{"compound": "Pt3AgCu2Al2", "space_group": "Pmmm, no. 47", "system": "neutral antisite Cu on the Al sublattice, calculated in a cell of 32 atoms", "method": "PBEsol", "N(E) within ~0.4 eV of EF [states/eV per atom]": 0.241}
{"compound": "MgCu6Al", "space_group": "P-6m2, no. 187", "system": "neutral Cu vacancy (site 2 of 2), calculated in a cell of 24 atoms", "method": "WC", "N(E) within ~0.4 eV of EF [states/eV per atom]": 0.277}
{"compound": "Ca2Pt3InGa4", "space_group": "P-4m2, no. 115", "system": "neutral Ga vacancy (site 3 of 3), calculated in a cell of 30 atoms", "method": "PBEsol", "N(E) within ~0.4 eV of EF [states/eV per atom]": 0.454}
{"compound": "corundum-type Ti2O3", "system": "Ge replacing Ti, substituted fraction x = 1/16", "method": "PBEsol", "N(E) within ~0.4 eV of EF [states/eV per atom]": 0.502}
{"compound": "MoSi2-type Ti2Pd", "space_group": "I4/mmm", "method": "r²SCAN-L", "N(E) within ~0.4 eV of EF [states/eV per atom]": 0.759}
{"compound": "NbPtCu4", "space_group": "F-43m, no. 216", "system": "neutral Cu vacancy, calculated in a cell of 24 atoms", "method": "rMS-RPBEl", "remark": "doubtful: the average over energy may be far from the value at the Fermi level itself, and can even change the other way", "N(E) within ~0.4 eV of EF [states/eV per atom]": 0.446}
{"compound": "CaMg2Pd9", "space_group": "P4/mmm", "system": "Ni substituting for Pd (site 3 of 4), 1 in 18", "method": "r2SCAN", "N(E) within ~0.4 eV of EF [states/eV per atom]": 0.736, "spin polarization near the Fermi level [%]": -14.43, "total spin moment ms of the cell [Bohr magnetons]": 2.31, "highest spin moment of any atom [Bohr magnetons]": 0.958}
{"compound": "Ti3TaIn2C2", "space_group": "P3m1", "method": "PBEsol", "N(E) within ~0.4 eV of EF [states/eV per atom]": 0.372}